First-principles data

compound	space group	case	theory	remark	a_iso(¹¹⁹Sn) [MHz]	A_dip(¹¹⁹Sn) (A∥ = A_iso + 2A_dip) [MHz]
rutile SnO2	P42/mnm	Cd on Sn's site, charge 0, spin 1, about D2h symmetry, nucleus: Sn with 6 O at 2.04 to 2.07 Å, 2.04 Å from the atom with the most spin, mean of 2 alike	HSE06	the isotropic part lacks core polarization	158	0.61